{"compound": "SbTe", "space_group": "#225", "method": "LAK", "volume [Å³ per atom]": 33.2}
{"compound": "K3TaNb2O9", "space_group": "P4mm", "system": "+3% uniaxial strain along [110]", "method": "MACE-MPA-0 (machine-learned potential)", "volume [Å³ per atom]": 13.6}
{"compound": "ordered SnS₀.₅Se₁.₅", "space_group": "#164", "system": "+2% strain applied along the [11̄00] axis", "method": "MACE-MPA-0+D3(BJ) (machine-learned potential)", "volume [Å³ per atom]": 25.1}
{"compound": "ordered W₀.₇₅Mo₀.₂₅SSe", "space_group": "#156", "method": "PBE+D3(BJ)", "volume [Å³ per atom]": 18.5}
{"compound": "ScMgKN₂", "space_group": "#115", "system": "+2.4% strain applied along the [001] axis", "method": "AM05", "volume [Å³ per atom]": 19.5}
{"compound": "ZrSi₃O₈", "space_group": "#65", "method": "GGA-PBE", "volume [Å³ per atom]": 9.3}
{"compound": "In₂Ag₂SbF", "space_group": "#99", "system": "pressurized to 10 GPa", "method": "LDA", "volume [Å³ per atom]": 18.1}
{"compound": "Cd₆Se₅Te", "space_group": "#146", "system": "+2% strain applied along the [0001] axis", "method": "bond-order (force field)", "volume [Å³ per atom]": 28.7}